- zinc-blende AlP (space group F-43m), Ba on Al's site: r²SCAN Ba–P nearest-neighbour bond length for charge +3 3.01 Å, off-centre displacement of the Ba atom at charge +3 0.96 Å, Ba–P nearest-neighbour bond length for charge +1 2.87 Å, off-centre displacement of the Ba atom at charge +1 1.02 Å, Ba–P nearest-neighbour bond length for charge 0 2.81 Å, off-centre displacement of the Ba atom at charge 0 0.91 Å